Calculated properties

Within HSE06 on r2SCAN geometries, an O atom (bonded to 3 In; to 4 In without the defect; 2.78 Å from the defect) at interstitial H (charge -1; as a hydroxyl; nearest metals Ga at 2.3 Å, Ga at 2.5 Å, Zn at 2.8 Å, In at 2.9 Å and In at 3.0 Å) in InGaZnO4 with an amorphous structure (remark: such values missed their lab check; a learned potential made the glass; it may ionize in a larger cell; metals trap two of the electrons, and in HSE06 such forms are almost never as stable as charge +1; includes a lasting rearrangement of the glass) is found to have a ¹⁷O quadrupole coupling C_Q (eQV_zz/h) of 4.39 MHz.
Within r2SCAN with semicore states, an O atom (bonded to 2 In and 1 Ga at 1.83 to 2.43 Å) in amorphous indium gallium zinc oxide with an atomic ratio of In:Ga:Zn = 3:1:2 (quenched sample no. 3, free of defects) (remark: such values missed their lab check; a learned potential made the glass) is found to have a ¹⁷O quadrupole coupling C_Q (eQV_zz/h) of 6.14 MHz.
Within HSE06 on r2SCAN geometries, an O atom (bonded to 2 In, 1 Ga and 1 Zn; 2.93 Å from the defect) at an O vacancy holding one H (charge +1; as H on metal; the missing O was bonded to 1 Ga and 3 Zn; nearest metals Zn at 1.7 Å, Zn at 1.9 Å, Zn at 2.1 Å, Ga at 2.7 Å and In at 3.5 Å) in amorphous indium gallium zinc oxide with an atomic ratio of In:Ga:Zn = 1:2:1 (remark: such values missed their lab check; a learned potential made the glass) is found to have a ¹⁷O quadrupole coupling C_Q (eQV_zz/h) of -2.34 MHz.
An O atom (bonded to 1 Ga and 2 Zn; 2.81 Å from the defect) at an O vacancy (charge 0; the missing O was bonded to 1 Ga and 2 Zn; nearest metals Zn at 1.6 Å, Ga at 1.6 Å, Zn at 2.2 Å, Zn at 2.6 Å and Ga at 3.3 Å) in amorphous indium gallium zinc oxide with an atomic ratio of In:Ga:Zn = 1:3:6 was studied in r2SCAN (remark: such values missed their lab check; a learned potential made the glass), where its ¹⁷O quadrupole coupling C_Q (eQV_zz/h) equals 4.23 MHz and its quadrupolar asymmetry equals 0.51.